Compound	Space group	System	Functional	Remark	PL FWHM (0 K, hole capture, initial charge -4) [eV]
monoclinic HfO2	P21/c	Os on Hf's site, net spin 1 μB at charge -3 and 0 μB at charge -4, in a metastable form at charge -3	HISS	one charge is never the lowest (negative U); the host also self-traps holes; such values missed their lab check	0.51